Calculated properties

| Formula | Space group | Method | Result |
|---|---|---|---|
| CoF₄Li₂ | Imma | Boltzmann equation in r2SCAN+U | wave-like tunneling fraction of the lattice thermal conductivity at room temperature from the Boltzmann transport equation with r2SCAN+U 12.93 %; average frequency-normalised phonon broadening at room temperature from r2SCAN+U Boltzmann transport calculations 4.84 % |
| As₂Li₄O₈Zn | P2₁/c | Boltzmann equation in r2SCAN+U | wave-like tunneling fraction of the lattice thermal conductivity at room temperature from the Boltzmann transport equation with r2SCAN+U 7.00 %; mean fractional phonon linewidth ⟨Γ/ω⟩ at room temperature from r²SCAN+U 1.8 % |
| MnPa4O10 | I4/m | Boltzmann equation in r2SCAN+U | wave-like tunneling fraction of the lattice thermal conductivity at room temperature from the Boltzmann transport equation with r2SCAN+U 19.00 %; average frequency-normalised phonon broadening at room temperature from r2SCAN+U Boltzmann transport calculations 5.60 % |
| O₆V₂W | P4₂/mnm | Boltzmann equation in r2SCAN+U | wave-like tunneling fraction of the lattice thermal conductivity at room temperature from the Boltzmann transport equation with r2SCAN+U 5.60 %; average frequency-normalised phonon broadening at room temperature from r2SCAN+U Boltzmann transport calculations 1.88 % |
| ScV2O6 | Cm | Boltzmann equation in r2SCAN+U | wave-like tunneling fraction of the lattice thermal conductivity at room temperature from the Boltzmann transport equation with r2SCAN+U 16.00 %; mean fractional phonon linewidth ⟨Γ/ω⟩ at room temperature from r²SCAN+U 4.2 % |
| iron(II) dithionate (FeS₂O₆) | P-1 | Boltzmann equation in r2SCAN+U | wave-like tunneling fraction of the lattice thermal conductivity at room temperature from the Boltzmann transport equation with r2SCAN+U 15.05 %; average frequency-normalised phonon broadening at room temperature from r2SCAN+U Boltzmann transport calculations 3.85 % |
| CrGdO₆Te | P-31c | Boltzmann equation in r2SCAN+U | wave-like tunneling fraction of the lattice thermal conductivity at room temperature from the Boltzmann transport equation with r2SCAN+U 2.97 %; average frequency-normalised phonon broadening at room temperature from r2SCAN+U Boltzmann transport calculations 0.80 % |
| AgCr₂O₈Y | I-4 | Boltzmann equation in r2SCAN+U | wave-like tunneling fraction of the lattice thermal conductivity at room temperature from the Boltzmann transport equation with r2SCAN+U 16.62 %; κ_L,max/κ_L,min at room temperature from the r²SCAN+U phonon BTE 1.39; minimum over directions of the lattice thermal conductivity κ_l at room temperature from Boltzmann transport using r2SCAN with a Hubbard U correction 1.76 W/(m·K); average frequency-normalised phonon broadening at room temperature from r2SCAN+U Boltzmann transport calculations 2.77 %; r2SCAN+U direction-averaged lattice thermal conductivity κ_L at room temperature 2.21 W/(m·K) |
| molybdenum trifluoride (MoF₃) | R-3c | Boltzmann equation in r2SCAN+U | wave-like tunneling fraction of the lattice thermal conductivity at room temperature from the Boltzmann transport equation with r2SCAN+U 4.47 %; mean fractional phonon linewidth ⟨Γ/ω⟩ at room temperature from r²SCAN+U 2.4 % |
| CrMgO₈P₂Sr | P-1 | Boltzmann equation in r2SCAN+U | wave-like tunneling fraction of the lattice thermal conductivity at room temperature from the Boltzmann transport equation with r2SCAN+U 22.92 %; average frequency-normalised phonon broadening at room temperature from r2SCAN+U Boltzmann transport calculations 3.51 % |
| Ca₂NiO₆W | P2₁/c | Boltzmann equation in r2SCAN+U | wave-like tunneling fraction of the lattice thermal conductivity at room temperature from the Boltzmann transport equation with r2SCAN+U 9.37 %; average frequency-normalised phonon broadening at room temperature from r2SCAN+U Boltzmann transport calculations 2.10 % |
| Ba2GdCu3O6 | P4/mmm | Boltzmann equation in r2SCAN+U | wave-like tunneling fraction of the lattice thermal conductivity at room temperature from the Boltzmann transport equation with r2SCAN+U 7.32 %; average frequency-normalised phonon broadening at room temperature from r2SCAN+U Boltzmann transport calculations 3.16 % |
| double perovskite La₂LiNbO₆ | - | Boltzmann equation in r2SCAN+U | wave-like tunneling fraction of the lattice thermal conductivity at room temperature from the Boltzmann transport equation with r2SCAN+U 24.71 %; κ_L,max/κ_L,min at room temperature from the r²SCAN+U phonon BTE 1.39; minimum over directions of the lattice thermal conductivity κ_l at room temperature from Boltzmann transport using r2SCAN with a Hubbard U correction 1.63 W/(m·K); average frequency-normalised phonon broadening at room temperature from r2SCAN+U Boltzmann transport calculations 5.36 %; κ_l,avg (300 K, phonon BTE, r2SCAN+U) 2.02 W/(m·K); orientationally averaged lattice contribution to the thermal conductivity for a crystallite size of 20 nm at room temperature (DFT+U, r2SCAN functional) 1.33 W/(m·K) |
| CuLi₂O₈W₂ | P-1 | Boltzmann equation in r2SCAN+U | wave-like tunneling fraction of the lattice thermal conductivity at room temperature from the Boltzmann transport equation with r2SCAN+U 8.00 %; average frequency-normalised phonon broadening at room temperature from r2SCAN+U Boltzmann transport calculations 2.40 % |
| BaW2O6 | C2/m | Boltzmann equation in r2SCAN+U | wave-like tunneling fraction of the lattice thermal conductivity at room temperature from the Boltzmann transport equation with r2SCAN+U 6.09 %; average frequency-normalised phonon broadening at room temperature from r2SCAN+U Boltzmann transport calculations 2.29 % |
| Bi₃LaNi₄O₁₂ | P1 | Boltzmann equation in r2SCAN+U | wave-like tunneling fraction of the lattice thermal conductivity at room temperature from the Boltzmann transport equation with r2SCAN+U 20.35 %; average frequency-normalised phonon broadening at room temperature from r2SCAN+U Boltzmann transport calculations 2.81 % |